Computed values

Task: estimate the DFT-r2SCAN result for Li at an interstitial site adjacent to a Mg atom occupying a Ga lattice site in wurtzite GaN (space group P6<sub>3</sub>mc) (charge 0, atom: Li with 3 N at 1.94 to 2.00 Å, 1 Mg at 2.30 Å and 5 Ga at 2.32 to 2.46 Å, part of the defect).
Answer: ground-state partial charge on lithium from Bader analysis 0.81 e

Task: estimate the DFT-r2SCAN result for vacancy-assisted Li migration in Ti<sub>3</sub>SiC<sub>2</sub> (space group P6<sub>3</sub>/mmc) (on the Si sublattice, in a pair with one Si vacancy).
Answer: Bader atomic charge of lithium in the transition-state configuration 0.81 e, local magnetic moment on Li in the transition state 0 μ_B, relaxation volume at the saddle point 4.3 Å3, shortest Li–Si separation in the transition-state geometry 2.40 Å and shortest Li–Ti separation in the transition-state geometry 2.52 Å

Q: What does DFT-r2SCAN give for interstitial Li in amorphous MoN (largest-void insertion with ionic relaxation, mean of the per-site values) (remark: a learned potential made the glass)?
A: The net Bader charge on Li at the saddle point of the lowest-barrier jump is 0.85 e, the Bader atomic volume of Li at the saddle point of the lowest-barrier jump is 2.8 Å3, the magnetic moment of Li at the saddle point of the lowest-barrier hop is 0 μ_B and the nearest-neighbor distance of Li at the saddle point of the lowest-barrier hop is 1.83 Å.